Simulation summary

1. an extra Mo atom in amorphous W2C, relaxed from the largest voids, mean over sites: PBEsol on r²SCAN geometries (remark: not checked against measurements; a learned potential made the glass; an estimate, as the glass settled further at some sites) formation energy in the Mo-rich limit (bulk Mo reference) 0.82 eV
2. an extra Cd atom in amorphous Si3N4, charge +1, Fermi level at mid-gap, mean over cells' lowest sites: DD-PBE0 on r²SCAN geometries (remark: not checked against measurements; a learned potential made the glass; the guest binds to a flaw of the glass in some cells; charge or spin leaves the guest in some cells) solution energy relative to a free Cd atom 0.98 eV
3. WSi2 (space group I4/mmm), Cl trapped at a vacancy of W, Cl next to 5 Si, including the vacancy's formation, Cl taken from HCl with release of H2, removed W referred to the pure element: PBEsol on rescaled r²SCAN geometries (remark: not checked against measurements; vacancy energies converge slowly with the cell's size in this crystal) energy of solution ΔE_sol (ZPE not included) 6.43 eV, solution energy including r2SCAN zero-point energy 6.44 eV
4. Ti2CN (space group I41/amd), Be on C's site, an ordered alloy: DFT (r2SCAN) (remark: not checked against measurements) heat of solution of beryllium (references: bulk Be, diamond-phase carbon) 3.44 eV
5. PtAl2 (platinum dialuminide) (space group Fm-3m, cubic), bromine at an interstitial site, most stable site, Br takes a site of Pt and pushes that atom out, Br next to 8 Al and 1 Pt, host Pt displaced off the lattice sites, Br taken from HBr with release of H2: PBEsol on rescaled r²SCAN geometries (remark: not checked against measurements; the lowest interstitial has a host atom off its site, which may take a high barrier to reach; in the undisturbed crystal it would dissolve less, bind to vacancies much more strongly and perhaps move faster) energy of solution ΔE_sol (ZPE not included) 1.35 eV, solution energy including r2SCAN zero-point energy 1.34 eV
6. W (space group Pm-3n), interstitial Pd: PBEsol on r²SCAN geometries (remark: not checked against measurements) Pd defect formation energy (reference: elemental bulk Pd) 7.29 eV
7. an extra Ge atom in amorphous AlN, charge 0, mean over cells' lowest sites: DFT (r2SCAN) (remark: not checked against measurements; a learned potential made the glass) formation energy in the Ge-rich limit (bulk Ge reference) 2.24 eV, solution energy relative to a free Ge atom -1.63 eV
8. a-La2Si2O7, one He atom, at one cell's lowest site, centred 2.96 Å from the nearest atom of the undisturbed glass, closest contact He to La 2.96 Å: r²SCAN on r²SCAN+rVV10 geometries (remark: not checked against measurements; a learned potential made the glass) incorporation energy E_inc (free-gas reference, negative means bound) 0.01 eV
9. TiSi2 (titanium disilicide) (space group Fddd, orthorhombic), beryllium incorporated on the silicon sublattice: RPBE on r²SCAN geometries (remark: not checked against measurements) defect formation energy of dissolved Be, chemical potentials fixed by bulk Be and bulk Si 1.03 eV
10. interstitial Ru in amorphous SrTiO3, charge +3, Fermi level at mid-gap, mean over cells' lowest sites: DFT (r2SCAN) (remark: not checked against measurements; a learned potential made the glass) formation energy in the Ru-rich limit (bulk Ru reference) 1.73 eV, solution energy relative to a free Ru atom -4.54 eV
11. TaN (space group P-6m2), Ar trapped at a vacancy of Ta, Ar next to 6 N and 8 Ta, including the vacancy's formation, Ar taken from Ar gas, removed Ta referred to the pure element: DFT (r2SCAN) (remark: not checked against measurements) energy of solution ΔE_sol (ZPE not included) 10.55 eV, solution energy E_sol including zero-point energy 10.60 eV
12. RhSi (rhodium monosilicide) (space group Pnma, orthorhombic), manganese incorporated on the rhodium sublattice, rich limits set by the pure elements or spontaneous vacancies, ignoring other compounds: optB86b-vdW on r²SCAN geometries (remark: not checked against measurements) heat of solution of bulk manganese at the Rh-rich limit 1.24 eV, heat of solution of bulk manganese at the Si-rich limit -0.33 eV
13. HfB2 (hafnium diboride) (space group P6/mmm, hexagonal), oxygen at an interstitial site, most stable site, O next to 1 B, O taken from O2 gas: r²SCAN+rVV10 on rescaled r²SCAN geometries (remark: not checked against measurements) energy of solution ΔE_sol (ZPE not included) 1.77 eV, solution energy including r2SCAN zero-point energy 1.85 eV
14. Nb2N (niobium subnitride) (space group P-31m, trigonal), calcium incorporated on the niobium sublattice, rich limits set by the pure elements or spontaneous vacancies, ignoring other compounds: RPBE on r²SCAN geometries (remark: not checked against measurements) heat of solution of bulk calcium at the Nb-rich limit 1.68 eV, heat of solution of bulk calcium at the N-rich limit 0.46 eV
15. Ti3SiC2 (titanium carbosilicide) (space group P63/mmc, hexagonal), oxygen trapped by the carbon vacancy, O next to 6 Ti, including the vacancy's formation, O taken from H2O with release of H2, removed C referred to the pure element: r²SCAN+rVV10 on rescaled r²SCAN geometries (remark: not checked against measurements) energy of solution ΔE_sol (ZPE not included) -1.12 eV, solution energy including r2SCAN zero-point energy -1.34 eV
16. interstitial Ca in amorphous La2Si2O7, charge 0, mean over cells' lowest sites: PBEsol on r²SCAN geometries (remark: not checked against measurements; a learned potential made the glass) formation energy in the Ca-rich limit (bulk Ca reference) -1.22 eV, solution energy relative to a free Ca atom -3.33 eV